Q: What does GGA-PBEsol give for AlBN2 (P-4m2) (remark: doubtful: the cell and its end members may not have kept one structure)?
A: The energy relative to the composition-weighted average of BN and AlN in their F-43m forms is 335.1 meV atom⁻¹.

Q: What does LDA give for AlB3N4 (P-43m)?
A: The energy relative to the composition-weighted average of BN and AlN in their F-43m forms is 290.0 meV atom⁻¹.

Q: What does LDA give for Al3BN4 (P-43m)?
A: The energy relative to the composition-weighted average of BN and AlN in their F-43m forms is 212.7 meV atom⁻¹.